Simulation summary

Q: What does DFT-HSE06 give for F at a regular As–As bond near the interface of Al2O3 on GaAs(001) with an As-terminated surface (d = 1.0 Å into GaAs, interface 1: upper As-term. GaAs(001)/Al2O3) (remark: one site in one model; the passivant doesn't stay bonded at the defect; the defect moves or rebonds away from this site; includes a wider rearrangement of the stack; not checked against measurements)?
A: The Eb (>0 bound) vs. interstitial F at 8.9 Å in GaAs, EF = E_VBM(GaAs) is 2.07 eV, the energy to release F into an interstitial site 8.9 Å into GaAs, Fermi level mid-gap in GaAs is 2.41 eV and the F trapping energy relative to the F interstitial 8.9 Å into GaAs (positive = bound), EF = EC of GaAs is 2.41 eV.